DFT results

PBEsol gives SiO2 (silica) (P6322) (+2.4% strain applied along the [0001] axis) a strain energy of 6.087 meV/atom and an axial stress under uniaxial loading (tensile positive) of 5.188 GPa.
PBEsol gives Cs3Rb2AgSb2 (R-3m) (remark: without LO-TO splitting) a maximum zone-center phonon frequency (no LO-TO splitting) of 183 cm-1.